Compound; Symmetry; System; experiment; Theory; HSE06 κph(300 K) along the crystallographic c axis from the Peierls–Boltzmann equation [W m⁻¹ K⁻¹]
GeW2O6; P4_2/mnm, tetragonal; temperature: 300; -; HSE06 hybrid DFT; 23.76
Be2PN3; Cmc2_1, orthorhombic; temperature: 300; -; HSE06 hybrid DFT; 143.72
ZnAlRhO4; Imma, orthorhombic; temperature: 300; -; HSE06 hybrid DFT; 43.43
WO3; P-3, trigonal; temperature: 300; -; HSE06 hybrid DFT; 7.65
AlN; -; temperature: 300; thermal conductivity = 285 W/(m K) (300 K); HSE06 hybrid DFT; 311.59
ZnGa2GeP4; I-42m, tetragonal; temperature: 300; -; HSE06 hybrid DFT; 56.52
Ba2TiO4; Pnma, orthorhombic; temperature: 300; -; HSE06 hybrid DFT; 2.13
ScAlO3; R3m, rhombohedral; temperature: 300; -; HSE06 hybrid DFT; 19.12